Ta4Si (#63) was studied in r2SCAN meta-GGA, where its cell volume per atom equals 17.3 Å³/atom.